the gas-phase metathesis reaction Cu(C5H7O2)2 + SiH2I2 ⟶ Cu(C5H7O2)I + SiH2IOC(CH3)(CHC(CH3)(O)) (acac: acetylacetonate) was studied in PBE0-D3(BJ)//ωB97X-D3(BJ) (remark: not checked against measurements), where its Δ_rH(298 K) equals -8.1 kJ mol⁻¹.
Within DD-PBE0 on HSE06 geometries, a substitutional iridium impurity at the silicon site (Ir_Si) in alpha-quartz SiO2 in P3221 (charge -2, spin 1/2, about C1 symmetry, nucleus: O with 1 Si at 1.58 Å and 1 Ir at 2.03 Å, 2.03 Å from the atom with the most spin) (remark: the sign means little, as η is near 1) is found to have a ¹⁷O nuclear quadrupole coupling e²Qq/h of 3.82 MHz.